| compound | system | functional | remark | internuclear distance of the nitrogen-nitrogen bond [angstrom] | d(N–Rh_surf) [angstrom] | Δz above the uppermost heavy atom of the adsorbate-free surface [angstrom] |
|---|---|---|---|---|---|---|
| bare (111)-oriented rhodium surface | N atom (in N2; bonded to N, and to Rh of the surface) of reacted N2O (split into N2 (on Rh) and O (on Rh)), surface concentration Γ = 1.01 nm⁻² | r²SCAN+rVV10 | other products may be lower | 1.11 | 1.92 | 2.1 |